crystal; case; method; remark; result
MgO; H_i center, charge 0, spin 1/2, about Td symmetry, nucleus: Mg with 1 H at 1.87 Å and 6 O at 2.08 to 2.19 Å, 1.87 Å from the atom with the most spin, mean of 4 alike; PBEsol on HSE06 geometries; this charge is never the stable one; "²⁵Mg nuclear quadrupole coupling constant -1.41 MHz; Voronoi spin population of the atom 0.002 electrons"
CHCHC on the Si-terminated (111) surface of NiSi2; -; r2SCAN+rVV10//rev-vdW-DF2; the same calculation in rev-vdW-DF2 missed its lab check; E_f (vs. CH4(g), H2(g)) 4.54 eV
CH3 on unpassivated C54-TiSi2(001); coverage 0.64 per nm², intact; r2SCAN+rVV10; "the thin slab distorts; the surface is metastable, as it has a lower form"; "net Bader charge of the adsorbate -0.74 e; adsorption-induced work function change -0.10 eV; magnitude of the net Hirshfeld spin moment on the adsorbate 0.00 Bohr magnetons"
isolated slab of 6 cation layers cut parallel to the (001) plane of β-Ga2O3 (space group C2/m); indexed on a 12.2 × 3.0 × 5.8 Å cell, 2×1 cell, with 2 HF taken up on each face per 37 Å² cell; PBEsol on r2SCAN+rVV10 geometries; "not checked against measurements; sensitive to the arrangement of H"; absolute electrostatic potential energy difference between the vacuum regions on either side of the slab 0.00 eV
bare Rh(111); ordered monolayer of the thiol C12H26S (R-SH → RS* + ½ H2, R = dodecyl), 4.6 molecules per nm², 2 per cell; rev-vdW-DF2; -; "count of tail torsion angles in the gauche state 0 per cell; average number of bonds formed with the substrate 2.5 per molecule; mean bond length between adsorbate S and surface Rh 2.40 angstrom"
bare α-Al2O3(0001); "Cl atom (bonded to Mo, and to Al of the surface; one of 2 alike) of intact adsorbed MoOCl4, coverage 0.73 per nm²"; r2SCAN+rVV10; "partly dissociated, with a bond stretched by over 18%; a bond of the surface opens"; "Cl–Mo bond length 2.85 angstrom; bond length between adsorbate Cl and surface Al 2.19 angstrom; vertical offset Δz from the highest non-H atom of the pre-adsorption surface 2.9 angstrom"
hydrogen-terminated germanium (100)-(2×1) with one hydrogen atom at each end of every dimer; "band of the Hf-N stretch of N bonded to two C and Hf (mixed with the rock of CH3 bonded to N; the lower in wavenumber of 2 such; one mode per cell) at the reacting site after the step Ge-H* + Hf(NEtMe)4 → Ge-Hf(NEtMe)3* + HNEtMe, 1.3 nm² cell"; r2SCAN+rVV10; the product may have lower forms; "harmonic frequency 512 cm-1; harmonic band position after H → D exchange 461 cm-1"
hydroxylated hexagonal La2O3(0001), with 10.0 OH per nm²; "reaction O-Hf(NMe2)3* + H2O → O-Hf(NMe2)2(OH)* + HNMe2 (co-reactant's ligand exchange; following O-H* + Hf(NMe2)4 → O-Hf(NMe2)3* + HNMe2; the grafted Hf is bonded to one O and two OH of the surface), 1.20 nm² cell"; ωB97M-V//r2SCAN+rVV10; not checked against measurements; "binding energy before reaction (negative if bound) -0.87 eV; reaction energy ΔE, separated reactants → separated products -0.67 eV; pre-desorption reaction energy, from separated reactants to adsorbed products -0.77 eV; energy needed to release the adsorbed product into the gas phase 0.09 eV"
reaction POF2(g) → POF(g) + F(g); -; PBE0-D3(BJ)//ωB97X-D3(BJ); not checked against measurements; ΔE_diss(0 K) 3.32 eV
wet-etch step in which aqueous F⁻ breaks the Ga-O bond of the Ga2O3 cluster model Ga(OH)2(H2O)-OGa(OH)2(H2O); 3 further explicit waters, etchant at 1 mol/L, a path on which the metal first binds the new group; ωB97M-V/SMD//B3LYP-D4; "this method missed its lab check; the metal has fewer neighbors than in many solids, so may react far more easily than its film; the metal may hold too few waters; ωB97M-V's barriers on metals are below measured ones; forms with a further bridge, which can be much lower, were left out"; "contribution of the gas-phase electronic energy to Δ‡G at T = 25 °C -220.9 kJ/mol; continuum solvation contribution to ΔG‡ at 25 °C 151.1 kJ/mol; ZPE correction to the activation free energy at 25 °C 24.8 kJ/mol; thermal enthalpy term in the activation free energy at 25 °C -11.5 kJ/mol; entropic component of the activation free energy (−TΔS, 25 °C) 85.1 kJ/mol"
cubic BAs; F_As center, charge -1, 1 unpaired electron, F relaxed off the site, no free-carrier scattering, 1e20 defects/cm³; r2SCAN + T-matrix and Boltzmann transport; "this method missed its lab check on dopants that give free carriers; leaves out scattering by the defect's spin or reorientation"; "lattice thermal conductivity reduction at room temperature 93 %; additional thermal resistivity at room temperature 8.8 m K/kW"
InGaZnO4 in the amorphous state; random atom, defect-free; r2SCAN ΔSCF; "not checked against measurements; a learned potential made the glass"; Zn 2p XPS binding-energy shift from the element's average in the defect-free film (mean over the 5 sites 5-fold coordinated by O) -0.08 eV
gas-phase reaction Sn(NiPr2)4 → Sn(NiPr2)3 + NiPr2; -; PBE0-D3(BJ); not checked against measurements; "enthalpy of bond dissociation at 298 K 181.0 kJ/mol; ΔrS(298 K, 1 bar) 247 J/(mol K)"
CH3N(CH)CH2(a) → CH3N(CH)CH(a) + H(a) on the Ir(111) facet; -; rev-vdW-DF2; this method missed its lab check; transition-state energy relative to the adsorbed reactant 0.54 eV
bare TiN(100); "reaction [C6H3N3]H* + RuO4 → [C6H3N3]ORuO2(OH)* at a full inhibitor layer of benzotriazole (bound by benzotriazole → C6H4N3* + ½ H2; 5.0 per nm²), 1.78 nm² cell, gas at 10 Pa"; transition-state theory on r2SCAN+rVV10; "not checked against measurements; from a constrained structure, not a true saddle; the true top may be higher; with estimated vibrations"; "log10 of the back-reaction rate constant in s⁻¹ at 250 °C -2.5; log10 of the reaction probability at 250 °C -4.4"
CH2CHCH2(a) → CH2CHCH(a) + H(a) on the Mo(110) facet; -; optB88-vdW//rev-vdW-DF2; the same calculation in rev-vdW-DF2 missed its lab check; transition-state energy relative to the adsorbed reactant 0.54 eV